DFT results

1. a-InGaZnO4 model prepared by cooling at 3 K/ps, Ga atom (bonded to 4 O; 3.53 Å from the defect) at an O vacancy holding one H (charge +1; as H on metal; the missing O was bonded to 2 In and 1 Ga; nearest metals Ga at 1.8 Å, In at 2.0 Å, In at 2.4 Å, Zn at 3.2 Å and Zn at 3.3 Å): DFT-r2SCAN (remark: not checked against measurements; a learned potential made the glass; without the cell's charged background, about 0.2 eV higher per unit of positive charge; with the core hole its sign may differ) initial-state Ga 1s binding energy relative to the average for gallium in the defect-free film 0.30 eV, initial-state Ga 1s core-level binding energy shift relative to the same atom in the defect-free structure 0.07 eV